Calculated properties

Calculations on cubic NiCuTe in F-43m (-3% equibiaxial strain in (001)) with rMS-RPBEl yield a mean atomic volume of 16.1 Å^3/atom. With GGA-PBEsol, we obtain for rhombohedral Cu5Pb in R32 a mean atomic volume of 13.6 Å^3/atom. Calculations on monoclinic bismuth bromide in C2/m with r2SCAN+rVV10 yield a d_min(Bi–first shell) of 2.871 angstrom and a maximum distance from Bi to its first-shell neighbors of 2.878 angstrom. With GGA-PBEsol, we obtain for rhombohedral Mg2NBr in R-3m an elastic stiffness coefficient c33 of 149.6 GPa, an elastic stiffness coefficient c44 of 28.60 GPa, a ν (Hill average) of 0.240, a longitudinal wave speed cL in a polycrystal of 6.196 km/s, a shear sound speed (polycrystalline) of 3.626 km/s and a θD from the mean sound velocity of 484.3 K.